bare WC(0001), ending in W, aniline adsorbed, 10 Pa gas pressure, 0.88 nm² cell / transition-state theory on r²SCAN+rVV10 (remark: not checked against measurements) / log10 of the equilibrium fractional coverage by the intact molecule, ignoring reactions (250 °C) 0.0
non-crystalline SiO₂ with 4.1 surface OH groups per square nanometer, MoCl5 adsorbed on a full inhibitor layer of acetic acid (bound by AcOH + OH* → C2H3O2* + H2O; 3.4 per nm²), less one molecule per cell,, 1.45 nm² of surface per supercell / r²SCAN+rVV10 (remark: one patch of a glass that a learned potential made; the slab has a lower form) / shortest distance from the molecule's Mo to an inhibitor's O 2.14 Å / height of the precursor's Mo above the undisturbed layer's top heavy atom 0.5 Å / net Bader charge of the adsorbed molecule -0.11 e